crystal; symmetry; system; method; calculated minimum vertical band gap [eV]
C2N2H5Cl; Cmc21; sheet, 1 layer; rVV10; 4.813